{"compound": "SiO2(101) (α-cristobalite, single SiOH: 4.9 nm⁻²)", "system": "C atom (in C7H11HfN; bonded to H, 2 C and Hf; one of 5 alike) of the adsorbed product of the step O-Hf(C5H5)(NMe2)2* + H → O-Hf(C5H5)(NMe2)* + HNMe2 (earlier: HfCp(NMe2)3 binds at O-H and loses NMe2 as HNMe2), adsorbate coverage of 0.61 per nm²", "method": "r²SCAN ΔSCF on r²SCAN+rVV10 geometries", "remark": "its lab check passed, but had no case like this; the product may have lower forms", "C 1s binding energy (referenced to the vacuum level of the adsorbate-free surface, calibrated to one measured line) [eV]": 289.64}